Calculated properties

## gas-phase negative ion formation via e⁻ + AlOBr → AlBr + O⁻
B2GP-PLYP-D3(BJ)//ωB97X-D3(BJ) results
remark: not checked against measurements
thermochemical threshold at 0 K: 3.03 eV

## (112̄0) slab in vacuum with 10 cation layers cleaved from bulk wurtzite ZnO (space group P6_3mc), HF adsorbed on both faces, 3 per 29 Å² on each
one-shot HSE06 on r2SCAN+rVV10 orbitals and geometries results
remark: not checked against measurements
surface energy γ (mean of both faces, relative to the crystal and free HF at 0 K): -1.1 J/m^2
formation energy from bulk wurtzite (P63mc) and free HF molecules at 0 K: -195.8 meV per cation
adsorption energy per HF relative to the bare film (negative if favorable): -1.282 eV

## gas-phase negative ion formation via e⁻ + CFI → CI + F⁻
CCSD(T)//ωB97X-D3(BJ) results
remark: not checked against measurements
thermochemical threshold at 0 K: 1.52 eV

## gas-phase reaction AlH2(CH3) → AlH(CH2) + H2
transition-state theory on r2SCAN-D4//PBE0-D3(BJ) with Lindemann falloff results
remark: the same calculation in ωB97M-V missed its lab check on main-group rates; the saddle lies below the separated products
log10 of the pressure-dependent rate constant in s⁻¹ at 300 °C and 100 Pa of N₂: -12.2

## YSi (Cmcm, no. 63), interstitial O
PBEsol results
remark: not checked against measurements
formation energy above that of the most favorable O site, at the Y-rich extreme where the formation energy of a native defect falls to zero: 0.89 eV
formation energy above that of the most favorable O site, at the Si-rich extreme where the formation energy of a native defect falls to zero: 0.00 eV
formation energy above that of the most favorable O site, for chemical potentials at the middle of their allowed range: 0.00 eV

## aqueous conversion of [Zr(C2H3O2)2(OH)2(H2O)] (distorted pentagonal bipyramidal, singlet, ligand bound by 4 carboxyl O) to [Zr(C2H3O2)2(OH)2(H2O)2] (octahedral, singlet, ligand bound by 2 carboxyl O), balanced by liquid water; ligand, in any protonation state: acetate
r2SCAN-D4/SMD//B3LYP-D4 with no outer waters results
remark: not checked against measurements
standard Gibbs energy change at 25 °C: 4.7 kJ/mol

## α-cristobalite SiO₂(101) surface with a single-silanol density of 4.9 nm⁻², reaction aniline → NHPh* + H* (by N-H scission, opening one of the surface's Si-O bonds), at a gas pressure of 10 Pa, in a 1.63 nm² simulation cell
transition-state theory on optB88-vdW//r2SCAN+rVV10 results
remark: r2SCAN+rVV10 missed its lab check on sticking probabilities; the product can fall back, so it assumes a further step that takes 1 s; with estimated vibrations
log10 of the site-normalised net rate (s⁻¹) at 150 °C, parallel reactions not considered: -22.2
log10 of the site-normalised net rate (s⁻¹) at 250 °C, parallel reactions not considered: -20.8
log10 of the site-normalised net rate (s⁻¹) at 350 °C, parallel reactions not considered: -19.8
log10 of the site-normalised net rate (s⁻¹) at 450 °C, parallel reactions not considered: -19.1

## cleavage of free TeHCl⁺ into TeCl and H with the charge retained on the H fragment
ωB97M-V//ωB97X-D3(BJ) results
remark: not checked against measurements
dissociation energy D_0: 7.08 eV